Computed values

MgHfIr2 [Fm-3m, #225] / PBEsol / net spin moment: 0.00 μB/atom
LiMgAlF6 [P321, #150] / r2SCAN / net spin moment: 0.00 μB/atom
Nd2PtGe3 [Pmm2, #25] / r2SCAN (remark: 4f moments left out) / net spin moment: 0.00 μB/atom
ErCu4Ag [F-43m, #216] / r2SCAN (remark: 4f moments left out) / net spin moment: 0.00 μB/atom
BiPdTe [P213] / r2SCAN / net spin moment: 0.00 μB/atom
La3AgGeSe7 [P63] / HSE06 / net spin moment: 0.00 μB/atom
YTaSi2 [R-3m] / r2SCAN / net spin moment: 0.00 μB/atom
cubic cesium tin tribromide [Pm-3m, #221] / r2SCAN+rVV10 / net spin moment: 0.00 μB/atom